Simulation summary

Compound  Space group  System  Functional  Remark  Result
cubic yttrium sesquioxide  -  Y-site Ge adjacent to Y-site Ca (Ge$_{\mathrm{Y}}$–Ca$_{\mathrm{Y}}$), charge +1, spin 1/2, on the Y site with 6 O at a mean 2.28 Å and the Y site with 6 O at a mean 2.28 Å, about C1 symmetry, nucleus: Y with 6 O at 2.19 to 2.43 Å, 2.29 Å from the atom with the most spin  r2SCAN on HSE06 geometries  -  net spin within the atom's Voronoi cell -0.008 electrons
an O vacancy near the interface of HfO2/SiO2 on Si(001)  -  1.8 Å into the amorphous HfO2 from interface 3, the second interface of SiO2 with HfO2, at a site bonded to 3 Hf  DFT-HSE06  one site in one model; one charge is only metastable; the glass itself may hold the carrier; this method missed its lab check  mass-weighted distortion ΔQ (+1/0) 4.7 amu^½ Å
a-InGaZnO$_4$ at a low density of 5.24 g/cm³  -  O atom (neighbours Zn at 1.95 Å (which has 4 O), Zn at 1.98 Å (4 O), In at 2.09 Å (5 O), In at 2.24 Å (6 O)), quenched structure 6, no defects, broadening of 1 eV, energy axis shifted so the ZnO peak matches experiment  LAK with a full core hole on r2SCAN geometries  not checked against measurements; a learned potential made the glass  σ$_{peak}$ (O K-edge absorption, 1st of 2 peaks) 1.07 Mb; absolute height of the 2nd of 2 peaks in the oxygen K-edge absorption spectrum 0.81 Mb
C vacancy near the SiO$_2$/SiC (4H) interface on the polar faces, structure model 3  -  6.4 Å from the SiO$_2$/4H-SiC(0001) interface (Si face, interface 1), on the SiC side, site bonded to 4 Si  HISS  one site in one model; the same calculation in HSE06 missed its lab check  (+2/+1) charge transition level above the VBM of 4H-SiC 1.86 eV; (+1/0) charge transition level above the VBM of 4H-SiC 1.97 eV; (0/-1) charge transition level above the VBM of 4H-SiC 3.11 eV; (-1/-2) charge transition level above the VBM of 4H-SiC 3.30 eV
hafnium(IV) silicate  I4$_1$/amd, tetragonal  Si-site P adjacent to Si-site P (P$_{\mathrm{Si}}$–P$_{\mathrm{Si}}$), charge +1, spin 1/2, about C1 symmetry, nucleus: O with 1 P at 1.60 Å and 2 Hf at 2.23 to 2.29 Å, 1.6 Å from the atom with the most spin  PBEsol on HSE06 geometries  this charge is never the stable one  ¹⁷O isotropic hyperfine coupling constant -21.8 MHz; ¹⁷O anisotropic HFCC A$_{aniso}$ (A∥ = A$_{iso}$ + 2A_aniso) -4.48 MHz; ¹⁷O quadrupolar coupling constant C$_Q$ -5.48 MHz; net spin within the atom's Voronoi cell 0.030 electrons
Re diffusion along the Σ11 (113)[1-10] symmetric tilt grain boundary in fcc Ir  -  -  RPBE  the same calculation in r2SCAN missed its lab check  Arrhenius activation energy for diffusion along [1$\bar{1}$0], including any point-defect formation term 2.89 eV; Arrhenius activation energy for diffusion along [33$\bar{2}$], including any point-defect formation term 4.35 eV
AlIr  Pm$\bar{3}$m, cubic  Al-site Pd (Pd$_{\mathrm{Al}}$)  optB86b-vdW on r2SCAN geometries  not checked against measurements; may not be converged with the cell's size  dissolution energy of Pd with elemental bulk Pd and Al as reference states 1.83 eV
monoclinic zirconium(IV) oxide  -  Zr-site Pd (Pd$_{\mathrm{Zr}}$), M$_{tot}$ = 2 μ_B at q = +2, M$_{tot}$ = 1 μ_B at q = +1, metastable state at q = +2  DD-r2SCAN  the same atoms are lower as another defect; the host also self-traps holes; from an extrapolated curve; such barriers missed their lab check, and real ones can be far lower  classical barrier for hole capture at charge state +1 (configuration-coordinate diagram) 0.04 eV; nonradiative hole capture barrier in the Marcus approximation, charge state +1 before capture 0.05 eV
zirconium boride  P6/mmm, hexagonal  Sn diffusing by the vacancy mechanism, substituting for Zr, as a complex with a vacant Zr site  RPBE on r2SCAN geometries  not checked against measurements; may not be converged with the cell's size  binding energy of the solute–vacancy pair (positive values mean binding) 0.50 eV
alpha-quartz GeO2  P3121  interstitial Zr, in the lowest form on its migration path  DFT-HSE06  not checked against measurements  P$_{min}$ (q = +2, E$_F$ at VBM), lowest principal value of the elastic dipole tensor P$_{ij}$ (P > 0 for expansion) 1.1 eV; second-largest principal value of the elastic dipole tensor P$_{ij}$ at q = +2 with the Fermi level at the valence band edge (positive sign for expansion) 4.6 eV; highest principal component of the elastic dipole tensor, P$_{max}$ (charge state +2, Fermi level at the valence band maximum, positive for expansion of the host) 9.2 eV
amorphous In-Ga oxide (In:Ga = 1:1)  -  H atom (neighbours Ga at 1.54 Å (which has 3 O), In at 2.02 Å (6 O); nearest O at 2.27 and 2.38 Å) at an O vacancy with one H 3.2 Å away (charge -1; as H on metal; the missing O was bonded to 1 In and 2 Ga; the metals nearest to the vacant site are In at 1.7 Å, Ga at 1.7 Å, Ga at 2.2 Å, Ga at 2.6 Å and Ga at 3.5 Å)  LAK on r2SCAN geometries  such values missed their lab check, which had only other elements; a learned potential made the glass; metals trap two of the electrons, and in HSE06 such forms are almost never as stable as charge +1; includes a lasting rearrangement of the glass  ²H quadrupole coupling C_Q (eQV_zz/h) 0.096 MHz; asymmetry η$_Q$ of the quadrupole coupling tensor 0.22
Ru adatom on pseudomorphic 2 ML Co/Rh(111)  -  -  r2SCAN+rVV10  this method missed its lab check on metal adatoms; a lower site may have been missed; it's partly embedded in the top layer; functionals disagree on its spin; the added element's arrangement is assumed  E$_{ad}$, free-atom reference (negative for exothermic adsorption) -5.386 eV
theta-Al2O3  C2/m  N on O's site next to N on O's site, charge -1, spin 1/2, on the O site with 3 Al at a mean 1.79 Å and the O site with 3 Al at a mean 1.79 Å, about C2h symmetry, nucleus: O with 3 Al at 1.74 to 1.87 Å, 2.94 Å from the atom with the most spin, mean of 4 alike  DD-PBE0 on HSE06 geometries  this charge is never the stable one  ¹⁷O isotropic hyperfine coupling constant 0.88 MHz; ¹⁷O anisotropic HFCC A$_{aniso}$ (A∥ = A$_{iso}$ + 2A_aniso) -0.13 MHz; ¹⁷O quadrupolar coupling constant C$_Q$ 3.92 MHz; net spin within the atom's Voronoi cell -0.001 electrons
HF-containing peracetic acid (aq) oxidation of the Si-Ge bond of Si(GeH$_3$)$_3$-GeH$_3$ (SiGe cluster model)  -  one-step oxidation by 1 molar preassociated etchant with 3 added explicit waters  ωB97M-V/SMD//B3LYP-D4  this method missed its lab check; the change with temperature is unreliable; ωB97M-V's barriers for Ge and SiGe are far above those from measured etch rates  effective activation Gibbs energy at 80 °C (maximum rise above the lowest preceding minimum, reactants included) 135.8 kJ/mol; log10 of the reaction rate per bond in 1/s from the Eyring equation at 80 °C with the preassociated etchant complex at 1 M -7.2
gas-phase dissociative electron attachment e⁻ + MoCp(NH2)2 → Mo(NH2)2⁻ + Cp  -  -  CCSD(T)//ωB97X-D3(BJ)  not checked against measurements; a ground state's spin is unsure  thermochemical reaction threshold ΔE(0 K) 2.93 eV
SiH$_3$SiH$_2$SiH$_2$ on the Si-terminated (112) surface of tetragonal MoSi$_2$ bearing 1.8 C$_6$H$_6$ species per nm²  -  in-plane cell area 1.65 nm²  r2SCAN+rVV10//rev-vdW-DF2  the same calculation in rev-vdW-DF2 missed its lab check on clean surfaces; an adsorbed state may be short-lived; the clean surface's cell may differ in width  change in adsorbate binding energy from the clean surface (positive = weakened, negative = strengthened) 0.27 eV
disilicon dinitride oxide  -  N PKA, sinoite (c < b < a), bonded to 3 Si, 200-atom model, 0 K, kick ~3° from [$\bar{1}$00], 76° from aiming at a bonded neighbour, trajectory line 0.2 Å from the N atom 3.9 Å ahead, 18.8 eV knock-on, one trajectory  r2SCAN molecular dynamics  -  primary knock-on atom (PKA) kinetic energy E$_k$ at a simulation time of 27.24 fs 2.21 eV; primary knock-on atom (PKA) kinetic energy E$_k$ at a simulation time of 39.48 fs 0.34 eV; primary knock-on atom (PKA) kinetic energy E$_k$ at a simulation time of 59.79 fs 0.81 eV; primary knock-on atom (PKA) kinetic energy E$_k$ at a simulation time of 86.94 fs 1.39 eV; primary knock-on atom (PKA) kinetic energy E$_k$ at a simulation time of 131.38 fs 0.46 eV; primary knock-on atom (PKA) kinetic energy E$_k$ at a simulation time of 194.34 fs 0.27 eV
magnesium monoxide  -  O-site C (C$_{\mathrm{O}}$), M$_{tot}$ = 1 μ_B at q = +3, M$_{tot}$ = 2 μ_B at q = +2, metastable state at q = +2  DD-r2SCAN  it has rearranged away from the named sites; one charge is never the lowest (negative U)  transition level ε(+3/+2) measured from the VBM 5.11 eV; transition level ε(+3/+2) measured down from the CBM 3.51 eV
Mg-Si co-doped wurtzite AlN with 8.33% Mg and 8.33% Si on the cation sites  -  (0001)-oriented film at -1% epitaxial strain, biaxial, one Al$_{40}$Mg$_4$Si$_4$N$_{48}$ special quasirandom structure, uniform switching through the hexagonal layered (h-BN-type) phase  DFT-r2SCAN  the same calculation in r2SCAN+rVV10 missed its lab check; real films switch at far lower fields  forward intrinsic coercive field (maximum-slope estimate from the switching path) 42.7 MV/cm; E$_c$ (intrinsic, max. path slope, backward) 42.5 MV/cm
one Ne atom on free-standing pristine monolayer InSe  -  -  rev-vdW-DF2 on r2SCAN+rVV10 geometries  r2SCAN+rVV10 missed its lab check on the few such cases measured  adsorption energy E$_{ads}$ in the physisorbed state (negative when bound) -0.025 eV; intrapore well energy relative to the isolated guest 0.94 eV
wurtzite ZnS with 50% Mg on the cation sublattice  -  σ = 0, monodomain, single SQS configuration, Zn$_{24}$Mg$_{24}$S$_{48}$  DFT-HSE06  not checked against measurements  piezoelectric strain coefficient d$_{33}$ 5.9 pm/V; piezoelectric strain coefficient d$_{31}$ -2.9 pm/V; piezoelectric strain coefficient d$_{15}$ -6.6 pm/V; effective piezoelectric coefficient d33,f of a clamped film along c 3.60 pm/V
wet-etch step in which H$_3$PO$_4$ cleaves the Si-O bond of Si(CF$_3$)(OH)$_2$-OSiH$_3$, a cluster representing a low-κ film or a silane monolayer, in aqueous solution  -  plus 3 explicit H2O, etchant conc. 1 M, proceeding associatively on a path other than the lowest found  r2SCAN-D4/SMD//B3LYP-D4  this method missed its lab check  effective activation Gibbs energy at 25 °C (maximum rise above the lowest preceding minimum, reactants included) 37.7 kJ/mol
h-BN-like Zn$_{0.67}$Mg$_{0.33}$O with 4.17% Si and 4.17% compensating vacancies on the cation sublattice, constrained to be planar  -  no applied stress, one SQS realization with cell contents Zn$_{28}$Mg$_{16}$Si$_2$O$_{48}$  DFT-PBEsol  not checked against measurements  a 3.429 Å; unit-cell dimension along the c axis 4.334 Å
fluorinated β-Ga2O3(010), with 11.6 F per nm²  -  ligand transfer F* + Al(C2H5)3 → C2H5* + AlF(C2H5)2, which hands C2H5 to a top Ga atom (originally bonded to 3 F and 2 O), 1.37 nm² cell  RPBE//r2SCAN+rVV10  not checked against measurements; the surface is metastable, as it has a lower form  energy of the most strongly bound state found relative to the separated reactants -2.21 eV; energy change from the most tightly bound state found to the separated products 0.70 eV